{"compound": "monoclinic BiCsO2", "space_group": "No. 15", "method": "a fit to the RPA's screening (on r2SCAN's bands)", "inverse screening length [Å⁻¹]": 1.23}
{"compound": "orthorhombic O3Rb2Ti", "space_group": "No. 63", "method": "r2SCAN+rVV10", "crystallographic density Dx [g/cm3]": 4.31, "formation energy ΔEcp relative to the most competing phases [meV per atom]": -52, "cohesive energy Ec [eV/atom]": 5.20}
{"compound": "LaPO", "space_group": "P21/m", "system": "ion: Cu, by: interstitial, directions: 1", "method": "r2SCAN (on a learned potential's structures, which DFT didn't relax again where its forces were small, with any size correction from that potential's own relaxations)", "remark": "here with no correction for the supercell's size", "diffusion barrier of interstitial copper along the most favourable path [eV]": 0.365}
{"compound": "monoclinic S6Ta2V", "space_group": "No. 8", "system": "(011) slab", "method": "r2SCAN+rVV10", "specific surface energy [J m-2]": 0.72}
{"compound": "La2Pt3Sn5", "space_group": "Ibam", "method": "DFT (r2SCAN)", "computed band gap [eV]": 0.00}
{"compound": "rhombohedral P3Sc4Te", "space_group": "No. 166", "system": "(01-15) slab", "method": "DFT (r2SCAN)", "specific surface energy [J m-2]": 0.92}
{"compound": "orthorhombic BiLiNa", "space_group": "No. 59", "system": "(102) slab", "method": "r2SCAN+rVV10", "WF [eV]": 3.77}
{"compound": "monoclinic FGdMoO4", "space_group": "No. 14", "method": "hybrid DFT (HSE06)", "computed band gap [eV]": 5.32}
{"compound": "tetragonal Nb7O32SbSi8", "space_group": "No. 121", "method": "hybrid DFT (HSE06)", "computed band gap [eV]": 1.27}
{"compound": "orthorhombic Al2MgN4Si", "space_group": "No. 31", "method": "the study of doping limits (r2SCAN, against HSE06's band edges)", "p-type Fermi-level pinning energy above the valence-band maximum [eV]": 1.77, "E_CBM − E_pin for n-type doping [eV]": 1.19}
{"compound": "trigonal O9Ti2V4", "space_group": "No. 165", "method": "r2SCAN+U", "mean atomic volume [A^3/atom]": 10.3}
{"compound": "Ca2Ga3Si", "space_group": "Pmm2", "method": "r2SCAN+rVV10", "crystallographic density Dx [g/cm3]": 4.01, "formation energy ΔEcp relative to the most competing phases [meV per atom]": 3, "cohesive energy Ec [eV/atom]": 3.64, "electronic DOS g(EF) [per eV per atom]": 0.26}